Simulation summary

Q: What does ωB97X-D3(BJ) give for gaseous MoH(SiH3NC(CH3)3)((CH3)3CN)Cl2?
A: The dipole moment is 5.42 D.

Task: estimate the ωB97M-V without VV10//ωB97X-D3(BJ) result for gaseous TiCl3(hmds) (name: (bis(trimethylsilyl)amido)trichlorotitanium).
Answer: dipole moment 4.09 D

Task: estimate the ωB97X-D3(BJ) result for gaseous RuH(OSiH2OSiH2OH)(chd)(CO)2 (chd: 1,3-cyclohexadiene).
Answer: dipole moment 5.13 D

Q: What does rev-vdW-DF2 give for gaseous Ga3(CH2SiMe3)6(N3)3 (CH2SiMe3 has SMILES C[Si](C)(C)[CH2-]) (from the crystal with space group P-1, 2 formula units per primitive cell)?
A: The dipole moment is 1.69 D, the ⟨Ga–N⟩ is 2.083 Å and the ⟨Ga–C⟩ is 1.964 Å.

Q: What does ωB97X-D3(BJ) give for gaseous WOI4?
A: The dipole moment is 0.79 D.

Task: estimate the ωB97X-D3(BJ) result for gaseous NbH3(CH3O)Cp.
Answer: dipole moment 2.85 D

Task: estimate the ωB97X-D3(BJ) result for gaseous InH2F.
Answer: dipole moment 3.07 D

Task: estimate the rev-vdW-DF2 result for gaseous Cu4(C6H14PSe2)4 (C6H14PSe2 has SMILES CC(C)P(=[Se])([Se-])C(C)C) (from the crystal with space group P21/c, Z = 4 per primitive cell).
Answer: dipole moment 0.06 D, ⟨Cu–Se⟩ 2.414 Å and average Cu-Cu separation across bridges 2.672 Å

Task: estimate the ωB97X-D3(BJ) result for gaseous RuH(PhEt)(SH) (PhEt: ethylbenzene).
Answer: dipole moment 4.52 D

Task: estimate the ωB97X-D3(BJ) result for gaseous Ga(C2H5)2(NH2).
Answer: dipole moment 0.04 D

Q: What does ωB97X-D3(BJ) give for gaseous RhH(GeH3)Cl(PF3)?
A: The dipole moment is 2.93 D.

Task: estimate the ωB97X-D3(BJ) result for gaseous Co(CH3CH(CH3)O)(CO)3.
Answer: dipole moment 1.75 D

Q: What does ωB97X-D3(BJ) give for gaseous Ir(CH3NC(CH2)NCH3)(CO)2?
A: The dipole moment is 4.69 D.

Task: estimate the ωB97X-D3(BJ) result for gaseous MoO(OH)Br2F.
Answer: dipole moment 2.70 D

Task: estimate the ωB97X-D3(BJ) result for gaseous RhH2F(CO)3.
Answer: dipole moment 4.42 D

Q: What does rev-vdW-DF2 give for gaseous Pd(C11H5F6N2)(acac) (C11H5F6N2 has SMILES FC(F)(F)c1cc(C(F)(F)F)c(-c2ccccn2)[n-]1) (from the crystal with space group P$\bar{1}$, Z = 2 per primitive cell)?
A: The dipole moment is 7.98 D, the harmonic wavenumber of the lowest-frequency vibrational mode is 18 1/cm, the ⟨Pd–O⟩ is 1.989 Å and the ⟨Pd–N⟩ is 2.009 Å.

Task: estimate the rev-vdW-DF2 result for gaseous Dy2(C7H11O4)6 (C7H11O4 has SMILES CCOC(=O)C=C([O-])OCC) (from the crystal with space group P$\bar{1}$, Z = 2 per primitive cell) (remark: a free molecule wasn't fully relaxed).
Answer: dipole moment 0.00 D, ⟨Dy–O⟩ 2.379 Å and average Dy-Dy separation across bridges 3.931 Å

Q: What does ωB97X-D3(BJ) give for gaseous SiH2ISiHCl2?
A: The dipole moment is 1.06 D.

Task: estimate the ωB97X-D3(BJ) result for gaseous Pt(C2H5)(CH3)2I(CO)2.
Answer: dipole moment 4.45 D

Q: What does ωB97X-D3(BJ) give for gaseous triplet CuH(CH3)Cp (remark: a species has a lower, rearranged form; a species is a high-lying triplet, not what would really form)?
A: The dipole moment is 2.54 D.

Q: What does ωB97X-D3(BJ) give for gaseous SiCl2(OH)2?
A: The dipole moment is 0.47 D.

Task: estimate the ωB97X-D3(BJ) result for gaseous Sb(N(CH3)2)3.
Answer: dipole moment 0.31 D

Task: estimate the ωB97X-D3(BJ) result for gaseous Ta(CH3CH2O)Br4.
Answer: dipole moment 4.48 D

Q: What does ωB97M-V without VV10//ωB97X-D3(BJ) give for gaseous MoF5(NiPr2) (name: (diisopropylamido)pentafluoromolybdenum)?
A: The dipole moment is 6.85 D.

Q: What does rev-vdW-DF2 give for gaseous TiC17H35NO5, the monomer of Ti2(C8H14NO2)2(OiPr)6 (C8H14NO2 has SMILES COCCN=C(C)C=C(C)[O-]) (from the crystal with space group P-1, 1 formula unit per primitive cell, hypothetical packing copied from the Zr analogue)?
A: The dipole moment is 0.81 D and the harmonic wavenumber of the lowest-frequency vibrational mode is 11 1/cm.

Q: What does ωB97X-D3(BJ) give for gaseous RuH(C6H6)F?
A: The dipole moment is 5.82 D.

Q: What does ωB97X-D3(BJ) give for gaseous IrH(acac)Br(CO) (acac: acetylacetonate)?
A: The dipole moment is 6.56 D.

Q: What does ωB97X-D3(BJ) give for gaseous Al(CH3O)2Cl?
A: The dipole moment is 0.19 D.

Task: estimate the ωB97X-D3(BJ) result for gaseous B(CH3)(NH2)2.
Answer: dipole moment 0.99 D

Task: estimate the ωB97X-D3(BJ) result for gaseous Ta(CH3O)3(NH2)2.
Answer: dipole moment 1.67 D

Q: What does ωB97X-D3(BJ) give for gaseous RuH(C2H5)CpBr(CO) (remark: a species has a lower, rearranged form)?
A: The dipole moment is 5.81 D.

Task: estimate the rev-vdW-DF2 result for gaseous Pr(diglyme)(hfac)3 (from the P21/c structure with 4 formula units per primitive unit cell, ordered representation of a disordered crystal).
Answer: dipole moment 8.97 D and ⟨Pr–O⟩ 2.514 Å